First-principles data

formula & space group & case & functional & remark & lowest principal elastic dipole moment at charge +3 and E$_F$ = E$_v$ (positive sign: defect expands the lattice) [eV] & intermediate principal value of the force dipole tensor (elastic dipole, positive for dilation of the crystal) in the +3 charge state, E$_F$ at the valence band top [eV] & highest principal component of the elastic dipole tensor, P$_{max}$ (charge state +3, Fermi level at the valence band maximum, positive for expansion of the host) [eV] \\
\hline
4H-SiC & P6$_3$mc, no. 186 & gallium in an interstitial position, at the energy minimum of the migration path & GGA-PBEsol & a rival form or path lies close; not checked against measurements & 8.9 & 22.4 & 22.8 \\